DFT results

* alpha-tin selenide [Pnma], two-dimensional crystal, 2 layers: rev-vdW-DF2 cleavage energy 0.5 J/m2